Simulation summary

Al3Sc (scandium trialuminide) (Pm-3m, no. 221), ruthenium on a scandium site at an antiphase domain boundary lying on (111), displacement vector 1/2[1-10], relative to its bulk site; r2SCAN (VASP) (remark: not checked against measurements; the reference site may not be converged; a lower structure may be missing); site energy at 1.2 Å from the fault center with 11 Al and 1 Sc neighbors: -1.000 eV; site energy at 3.5 Å from the fault center with 12 Al neighbors: -0.107 eV; site energy at 5.9 Å from the fault center with 12 Al neighbors: 0.034 eV; site energy at 8.3 Å from the fault center with 12 Al neighbors: -0.129 eV